DFT results

[r²SCAN] Pd3CuIn (space group C2/c): mean distance from Cu to its 12 nearest neighbours = 2.783 Å